Computed values

Within DD-r2SCANH, LuInW₂O₈ (P-3m1, trigonal) (using the ScInW₂O₈ cell parameters) (remark: doubtful: the result may owe much to the strain of another method's geometry) is found to have a computed E_gap of 5.98 eV.